First-principles data

1. LiPSe2 (Cc), on the lattice of LiAsSe2: GW (G₀W₀@PBE) calculated Eg 1.80 eV
2. Sr₂TiTaSe₆ (P4/mmm, tetragonal): DFT (PBE) (remark: doubtful) N(E) within ~0.2 eV of EF 0.335 states/eV per atom
3. β-Sn3N4 (P63/m): DFT (PBEsol) density ρ 5.899 g cm⁻³, mean distance to the closest neighbouring atom 2.030 Å, cell parameter a 8.832 Å, cell parameter along the c axis 3.435 Å, average of the 4 shortest interatomic distances from the Sn site 2.040 Å; vs lab value: Sn3N4 (γ, spinel, Fd-3m): density = 7.42 g/cm³
4. Sn₂ZnS₂Se (P3m1, trigonal): DFT (PBE) effective mass of electrons 0.80 m_0